Computed values

[RPBE] Cl substituting for Si at the Σ3 (112)[11̄0] symmetric tilt boundary in fluorite CoSi₂, one segregated atom for every 1.04 nm² of boundary (remark: not checked against measurements): ΔE_seg for the lowest-energy segregation site, bulk CoSi₂ substitutional reference (negative = attractive) = -1.09 eV